Calculated properties

r2SCAN ΔSCF on r2SCAN+rVV10 geometries run on bare (-111) surface of monoclinic HfO2, surface Hf atom (bonded to 6 O, and to As of the adsorbate; 1.1 Å below the adsorbate-free surface's top heavy atom) beside intact adsorbed AsH3, adsorbed at a surface density of 0.76 × 10¹⁴ per cm² (remark: its lab check passed, but had no case like this; less sure for a transition metal in a compound) finished: ΔEB(Hf 4f7/2) relative to the substrate line = 0.20 eV, ΔBE_initial(Hf 4f7/2) vs. substrate peak = 0.19 eV, final-state contribution to the Hf 4f7/2 core-level shift relative to the substrate peak = 0.01 eV
PBEsol ΔSCF on r2SCAN+rVV10 geometries run on amorphous Al2O3 with 7.2 OH per nm², Hf atom (bonded to 4 O, and to 3 O of the surface) of intact adsorbed Hf(OEt)4, coverage 0.45 per nm² (remark: not checked against measurements; one small patch, and a learned potential made the glass; the surface is metastable, as it has a lower form; a bond of the surface opens; less sure for a transition metal in a compound) finished: core-level Hf 4f7/2 binding-energy shift (relative to Hf bonded to 4 O in gaseous Hf(OEt)4) = -0.43 eV
HSE06 ΔSCF on r2SCAN+rVV10 geometries run on hydroxylated (001) surface of anatase TiO2 with 4.7 terminal OH groups per nm², Hf atom (bonded to 4 F, and to 3 O of the surface) of intact adsorbed HfF4, adsorbed at a surface density of 0.78 × 10¹⁴ per cm² (remark: not checked against measurements; the real surface's full reconstruction is left out; less sure for a transition metal in a compound) finished: ΔEB(Hf 4f7/2) relative to Hf bound to 4 F in HfF4(g) = -2.37 eV